| Compound | System | Functional | Remark | Reaction energy for uptake of the ligand [eV] |
|---|---|---|---|---|
| fluorinated monoclinic HfO2(-111), with 18.3 F per nm² | reaction Hf(tfac)2* + F* + Htfac(g) → Hf(tfac)3* + HF(g) (tfac = trifluoroacetylacetonate) at a top Hf atom (originally bonded to 6 F; already out on the surface, 6.3 Å from its lattice site), in a rebuilt form of the surface, 1.31 nm² cell | RPBE//r²SCAN+rVV10 | not checked against measurements; a state may be metastable; crowded by its periodic images; the surface has many rebuilt forms, and lower ones may exist; the surface is metastable, as it has a lower form | 1.75 |
| (01$\bar{1}$2) surface of α-AlF$_{3}$ at its hexacoordinate site | reaction Al* + F* + H2O(g) → Al(OH)* + HF(g) at a top Al atom (originally bonded to 6 F), 1.92 nm² surface cell | RPBE//r²SCAN+rVV10 | not checked against measurements | 0.18 |